Computed values

Within DFT (PBEsol), the (11-20) surface of VNbCSn (P-6m2) (7.9 Å film) is found to have a surface energy σ of 2.25 J/m^2.
Within r2SCAN meta-GGA, a hexagonal Co1 Cu2 Ni1(11-20) slab (No. 187) (4.9-Å-thick slab) is found to have a density of electronic states g(E) within roughly 0.2 eV on either side of the Fermi level of 0.669 states/eV per atom, a spin polarisation near the Fermi level of -50.62 % and a highest spin moment of any atom of 2.118 μ_B.